Q: What does r2SCAN meta-GGA give for Ge_{Zr} in Pb2ZrTiO6 [R3m, No. 160] (remark: this charge state isn't settled)?
A: The shortest Ge–O separation, defect charge -2 is 1.92 Å and the Ge dopant offset from the lattice site at q = -2 is 0.29 Å.